First-principles data

When germanium at the magnesium position in MgO (in its lowest form at each charge) is calculated with DFT-r2SCAN (remark: not checked against measurements), the defect relaxation volume for q = 0 is 9.5 Å3, the rate of change of formation energy with (001) in-plane biaxial tensile strain at charge 0 is -137 meV/% and the dE_f/dε (uniaxial stress ∥ [110], tensile ε > 0, q = 0) is -65 meV/%.
When substitutional Zr on the Ta site in amorphous Ta₂N (mean over sites) is calculated with PBEsol on r2SCAN geometries (remark: not checked against measurements; a learned potential made the glass; sites were chosen for an easy hop of the host's atom), the defect-pair binding energy with a neighbouring V_Ta (positive: attractive, negative: repulsive) is 0.63 eV, the migration barrier into a neighboring Ta vacancy is 0.68 eV and the ΔQ relative to Ta self-diffusion (ΔEm − Eb, vacancy mechanism, Eb > 0 for attraction) is -0.71 eV.
When the reaction Ru(tmm)(CO)3 → Ru(tmm)(CO)2* + CO* (Ru(tmm)(CO)3 = tricarbonyl(trimethylenemethane)ruthenium) at a full inhibitor layer of 1-octanethiol (bound by OctSH → C8H17S* + ½ H2; 6.1 per nm²), less one molecule per cell, on bare Cu(111) (1.48 nm² cell) is calculated with rev-vdW-DF2//r2SCAN+rVV10 (remark: not checked against measurements; the inhibitors move aside, over an unknown barrier), the ΔE_rxn (separated reactants → adsorbed products) is 2.71 eV.
We ran HSE06 on r2SCAN+rVV10 geometries on vacancy-compensated Sr-doped Pca2₁ ZrO₂, Sr on 3.12% of cation sites and vacancies on 1.56% of O sites ((111) film at -2% biaxial strain, one quasi-random Zr31SrO63 cell, uniform polarization reversal with the polar and spacer layers swapping roles) (remark: not checked against measurements) and found that its energy barrier to polarisation reversal, ΔEb is 32.8 meV per formula unit.
We ran r2SCAN-D4//ωB97X-D3(BJ) on gas-phase AsOI₂ fragmenting into AsOI and atomic iodine (remark: not checked against measurements) and found that its bond dissociation energy at 0 K is 0.67 eV.
We ran scalar-relativistic r2SCAN on an isolated neutral Co–Mo atom pair (lowest electronic state found, head-on collision, by centre-of-mass energy) (remark: not checked against measurements) and found that its internuclear separation at closest approach for E = 300 eV is 0.798 angstrom, its internuclear separation at closest approach for E = 1000 eV is 0.599 angstrom and its internuclear separation at closest approach for E = 3000 eV is 0.420 angstrom.
When the reaction [C4H9O3P]H* + Ru(EtCp)2 → [C4H9O3P]Ru(EtCp)* + EtCpH (Ru(EtCp)2 = bis(ethylcyclopentadienyl)ruthenium) at a full inhibitor layer of butylphosphonic acid (bound by BuPO3H2 + OH* → PC4H10O3* + H2O; 3.3 per nm²), less one molecule per cell, on non-crystalline HfO₂ with 6.7 surface OH groups per square nanometer (1.19 nm² cell, gas at 10 Pa) is calculated with transition-state theory on optB88-vdW//r2SCAN+rVV10 (remark: not checked against measurements; from a constrained structure, not a true saddle; one patch of a glass that a learned potential made; with estimated vibrations), the log k (base 10, k in s⁻¹) for the surface reaction from the adsorbed state at 250 °C is -15.0.
We ran DFT-r2SCAN on interstitial H in amorphous In-Zn oxide (In:Zn = 2:1) (168-atom sample no. 8) (remark: a learned potential made the glass; not checked against measurements; the RPA puts such levels lower in energy; corrected for the glass's own relaxation) and found that its conduction band minimum minus the (+1/-1) transition level from the lowest formation energy over sites in each charge state (only the hydride included for -1) is -1.47 eV.